Simulation summary

| compound | space group | functional | bulk modulus B [GPa] |
|---|---|---|---|
| CrMnRu₄ | No. 38 | r2SCAN meta-GGA | 229 |
| Pd₂SnGe | No. 14 | r2SCAN meta-GGA | 121 |
| SrNiZr₂N₄ | No. 63 | r2SCAN meta-GGA | 174 |
| CaRh₂GaP | No. 107 | r2SCAN meta-GGA | 118 |
| Sc5Zr4N10 | C2/m | r2SCAN meta-GGA | 216 |
| SrCa₅Se₆ | No. 12 | r2SCAN+rVV10 | 52 |
| CoRhP | No. 216 | r2SCAN meta-GGA | 241 |
| Mn₄FeCo₃ | No. 71 | r2SCAN meta-GGA | 150 |
| Fe₃IrSi₄ | No. 146 | r2SCAN meta-GGA | 195 |
| Sr₆Ga₂N | No. 225 | r2SCAN meta-GGA | 26 |
| Y5Ir2In4 | Pbam | r2SCAN meta-GGA | 77 |
| C₆H₁₃NO₃ | No. 2 | r2SCAN+rVV10 | 11 |